Crystal, Symmetry, Case, Functional, Remark, "Relaxation energy in charge state +1, from the equilibrium geometry of charge state 0 [eV]", Dimensionless Huang–Rhys coupling constant S for the defect relaxing in charge state +1 from its charge 0 geometry, Effective harmonic phonon energy of the q = +1 potential energy curve in the +1/0 configuration coordinate diagram [meV], "Relaxation energy in charge state 0, from the equilibrium geometry of charge state +1 [eV]", Dimensionless Huang–Rhys coupling constant S for the defect relaxing in charge state 0 from its charge +1 geometry, Effective harmonic phonon energy of the q = 0 potential energy curve in the +1/0 configuration coordinate diagram [meV]
monoclinic ZrO2, P21/c, "S on O's site, on the O site with 3 Zr neighbours at a mean 2.09 Å, net spin 1 μB at charge +1 and 0 μB at charge 0", HISS, it has rearranged away from the named sites; one charge is never the lowest (negative U); such values missed their lab check, 1.13, 29, 33, 1.57, 38, 38